First-principles data

underdense amorphous InGaZnO4 of density 5.53 g/cm³, In atom (neighbours O at 2.01, 2.11, 2.17, 2.19 and 2.20 Å; nearest metal In at 3.13 Å; 2.55 Å from the defect) at interstitial H (charge +1; as a hydroxyl; nearest metals In at 2.5 Å, Zn at 2.6 Å, In at 2.6 Å, Zn at 2.7 Å and Ga at 2.9 Å) / HSE06 on r²SCAN geometries (remark: such values missed their lab check, which had only other elements; a learned potential made the glass; includes a lasting rearrangement of the glass; the sign means little, as η is near 1) / nuclear quadrupole interaction constant C_Q(¹¹⁵In): -346 MHz / quadrupolar asymmetry: 0.92